Simulation summary

PdAu2In2 in R-3m; r2SCAN; 400–700 nm absorption cross section per volume of a sphere in water in the small-particle limit 18 μm²/μm³; 700–1350 nm absorption cross section per volume of a sphere in water in the small-particle limit 4.6 μm²/μm³
Pt3Ag7 in C2/m; r2SCAN; 400–700 nm absorption cross section per volume of a sphere in water in the small-particle limit 22 μm²/μm³; 700–1350 nm absorption cross section per volume of a sphere in water in the small-particle limit 5.3 μm²/μm³
Mg6Rh5Pd in Cmmm; r2SCAN; 400–700 nm absorption cross section per volume of a sphere in water in the small-particle limit 24 μm²/μm³; 700–1350 nm absorption cross section per volume of a sphere in water in the small-particle limit 6.4 μm²/μm³
LaRhPdAu in Pmmm; r2SCAN; 400–700 nm absorption cross section per volume of a sphere in water in the small-particle limit 9.4 μm²/μm³; 700–1350 nm absorption cross section per volume of a sphere in water in the small-particle limit 4.6 μm²/μm³
NbPt8Al2 in C2/m; r2SCAN; 400–700 nm absorption cross section per volume of a sphere in water in the small-particle limit 9.7 μm²/μm³; 700–1350 nm absorption cross section per volume of a sphere in water in the small-particle limit 4.0 μm²/μm³
IrPdIn2 in P4/mmm; r2SCAN; 400–700 nm absorption cross section per volume of a sphere in water in the small-particle limit 17 μm²/μm³; 700–1350 nm absorption cross section per volume of a sphere in water in the small-particle limit 8.0 μm²/μm³
Ba2PdCu3 in Fmmm; r2SCAN; 400–700 nm absorption cross section per volume of a sphere in water in the small-particle limit 20 μm²/μm³; 700–1350 nm absorption cross section per volume of a sphere in water in the small-particle limit 7.8 μm²/μm³
SrCuSi2 in Pnma; r2SCAN; 400–700 nm absorption cross section per volume of a sphere in water in the small-particle limit 13 μm²/μm³; 700–1350 nm absorption cross section per volume of a sphere in water in the small-particle limit 7.3 μm²/μm³
Ag5Au2Zn4 in C2/m; r2SCAN; 400–700 nm absorption cross section per volume of a sphere in water in the small-particle limit 21 μm²/μm³; 700–1350 nm absorption cross section per volume of a sphere in water in the small-particle limit 1.3 μm²/μm³
Y3Cu4Al7 in C2/m; r2SCAN; 400–700 nm absorption cross section per volume of a sphere in water in the small-particle limit 16 μm²/μm³; 700–1350 nm absorption cross section per volume of a sphere in water in the small-particle limit 4.6 μm²/μm³
BaPdBi2 in Cmcm; r²SCAN+rVV10; 400–700 nm absorption cross section per volume of a sphere in water in the small-particle limit 21 μm²/μm³; 700–1350 nm absorption cross section per volume of a sphere in water in the small-particle limit 7.5 μm²/μm³
HfIn2 in Cmcm; r2SCAN; 400–700 nm absorption cross section per volume of a sphere in water in the small-particle limit 11 μm²/μm³; 700–1350 nm absorption cross section per volume of a sphere in water in the small-particle limit 5.0 μm²/μm³
HfRuPt2 in P4/mmm; r2SCAN; 400–700 nm absorption cross section per volume of a sphere in water in the small-particle limit 9.0 μm²/μm³; 700–1350 nm absorption cross section per volume of a sphere in water in the small-particle limit 4.8 μm²/μm³
Ba2Pt3Zn in Pmm2; r2SCAN; 400–700 nm absorption cross section per volume of a sphere in water in the small-particle limit 13 μm²/μm³; 700–1350 nm absorption cross section per volume of a sphere in water in the small-particle limit 5.7 μm²/μm³
Ta3Si in I-4; r2SCAN; 400–700 nm absorption cross section per volume of a sphere in water in the small-particle limit 12 μm²/μm³; 700–1350 nm absorption cross section per volume of a sphere in water in the small-particle limit 4.2 μm²/μm³
Ti5Nb2Mo5 in C2/m; r2SCAN; 400–700 nm absorption cross section per volume of a sphere in water in the small-particle limit 11 μm²/μm³; 700–1350 nm absorption cross section per volume of a sphere in water in the small-particle limit 3.8 μm²/μm³